Calculated properties

| formula | space group | functional | remark | result |
|---|---|---|---|---|
| V2Se5 | I4/mmm, tetragonal | DFT-PBEsol | - | ρ_calc 3.532 g/cm3; avg. NN distance rNN 2.301 Å; lattice parameter a 6.381 Å; c-axis lattice parameter 11.47 Å; average of the 2 shortest interatomic distances from the Se site 2.321 Å |
| Mn4Pd2AlBi | Cm | revPBE | not the ground state | mean density of states in a window of roughly ±0.2 eV centred on EF 0.758 states/eV per atom; spin polarisation of the electronic states near the Fermi level -48.30 %; largest local spin magnetic moment μ_spin 3.985 μB |